Computed values

r2SCAN+D3(BJ)-ATM+SOC run on TaNb3Zn12 in P-6m2 (remark: doubtful: it includes the strain energy of another functional's geometry) finished: energy relative to the composition-weighted average of TaZn3 and NbZn3 in their P-6m2 forms = 1.367 meV per atom